With transition-state theory on rev-vdW-DF2//r²SCAN+rVV10, we obtain for MoCl5 adsorbed on a full inhibitor layer of isopropanol (bound by iPrOH → C3H7O* + ½ H2; 4.0 per nm²) on clean W(110) (cell footprint 1.48 nm², gas pressure set to 10 Pa) (remark: not checked against measurements; the inhibitors move aside, over an unknown barrier; with estimated vibrations) a log10 of the equilibrium fractional coverage by the intact molecule, ignoring reactions (400 °C) of 0.0.

Calculations on bis(ethylcyclopentadienyl)ruthenium adsorbed on a full inhibitor layer of HCOOH (bound by HCOOH + NH2* → CHO2* + NH3; 4.3 per nm²) on amorphous Si₃N₄ with surface densities of 4.3 NH₂ and 4.3 NH per nm² (cell footprint 1.16 nm², gas pressure set to 10 Pa) with transition-state theory on rev-vdW-DF2//r²SCAN+rVV10 (remark: not checked against measurements; one patch of a glass that a learned potential made; the slab has a lower form; with estimated vibrations) yield a log10 of the equilibrium fractional coverage by the intact molecule, ignoring reactions (250 °C) of -5.8.

With transition-state theory on HSE06-D3(BJ)//r²SCAN+rVV10, we obtain for MoO2Cl2 adsorbed on a full inhibitor layer of ethanethiol (bound by EtSH + OH* → C2H5S* + H2O; 4.5 per nm²), less one molecule per cell, on amorphous Al₂O₃ surface bearing 7.2 OH groups per nm² (cell footprint 1.11 nm², gas pressure set to 10 Pa) (remark: not checked against measurements; one patch of a glass that a learned potential made; the slab has a lower form; with estimated vibrations) a log10 of the equilibrium fractional coverage by the intact molecule, ignoring reactions (400 °C) of -4.5.

Calculations on bis(ethylcyclopentadienyl)ruthenium adsorbed on a full inhibitor layer of trimethylamine (bound by NMe3 → C3H8N* + ½ H2; 3.2 per nm²) on clean Ru(0001) (cell footprint 1.57 nm², gas pressure set to 10 Pa) with transition-state theory on optB88-vdW//r²SCAN+rVV10 (remark: not checked against measurements; with estimated vibrations) yield a log10 of the equilibrium fractional coverage by the intact molecule, ignoring reactions (250 °C) of -6.1.

With transition-state theory on optB88-vdW//r²SCAN+rVV10, we obtain for RuO4 adsorbed on a full inhibitor layer of pyridine (bound by pyridine → C5H4N* + ½ H2; 4.5 per nm²), less one molecule per cell, on clean TiN(100) (cell footprint 1.78 nm², gas pressure set to 10 Pa) (remark: not checked against measurements; its electronic state is in doubt; with estimated vibrations) a log10 of the equilibrium fractional coverage by the intact molecule, ignoring reactions (250 °C) of 0.0.

Calculations on MoO2Cl2 adsorbed on a full inhibitor layer of acetic acid (bound by AcOH → C2H3O* + O* + ½ H2; 3.9 per nm²), less one molecule per cell, on bare Mo(110) (1.54 nm² cell, gas at 10 Pa) with transition-state theory on r²SCAN+rVV10 (remark: not checked against measurements; with estimated vibrations) yield a log10 of the equilibrium fractional coverage by the intact molecule, ignoring reactions (400 °C) of 0.0.

With transition-state theory on rev-vdW-DF2//r²SCAN+rVV10, we obtain for H2 adsorbed on a full inhibitor layer of bis(dimethylamino)dimethylsilane (bound by SiMe2(NMe2)2 + H* → SiC4H12N* + C2H7N; 2.0 per nm²) on amorphous TiO₂ surface bearing 4.1 OH groups per nm² (cell footprint 1.46 nm², gas pressure set to 10 Pa) (remark: r2SCAN+rVV10 missed its lab check on layers' densities and losses; one patch of a glass that a learned potential made) a log10 of the equilibrium fractional coverage by the intact molecule, ignoring reactions (250 °C) of -8.9.

With transition-state theory on rev-vdW-DF2//r²SCAN+rVV10, we obtain for bis(cyclopentadienyl)dimethylhafnium adsorbed on Si(100)-(2×1) with two H per dimer, one on each dimer atom (cell footprint 1.18 nm², gas pressure set to 10 Pa) (remark: not checked against measurements) a log10 of the equilibrium fractional coverage by the intact molecule, ignoring reactions (250 °C) of -9.4.

With transition-state theory on rev-vdW-DF2//r²SCAN+rVV10, we obtain for 1,2,4-triazole adsorbed on amorphous HfO2 with 6.7 OH per nm² (1.19 nm² cell, gas at 10 Pa) (remark: not checked against measurements; one patch of a glass that a learned potential made) a log10 of the equilibrium fractional coverage by the intact molecule, ignoring reactions (250 °C) of -1.4.

Calculations on (1-ethyl-1,4-cyclohexadiene)(ethylbenzene)ruthenium adsorbed on a full inhibitor layer of trimethoxy(propyl)silane (bound by Si(nPr)(OMe)3 + H* → SiC5H13O2* + CH4O; 2.8 per nm²), less one molecule per cell, on amorphous SiO₂ surface bearing 4.1 OH groups per nm² (cell footprint 1.45 nm², gas pressure set to 10 Pa) with transition-state theory on HSE06-D3(BJ)//r²SCAN+rVV10 (remark: not checked against measurements; one patch of a glass that a learned potential made; the slab has a lower form; with estimated vibrations) yield a log10 of the equilibrium fractional coverage by the intact molecule, ignoring reactions (250 °C) of -6.2.

Calculations on benzenethiol adsorbed on clean Cu(111) (cell footprint 0.88 nm², gas pressure set to 10 Pa) with transition-state theory on rev-vdW-DF2//r²SCAN+rVV10 (remark: this method missed its lab check on desorption) yield a log10 of the equilibrium fractional coverage by the intact molecule, ignoring reactions (250 °C) of -5.3.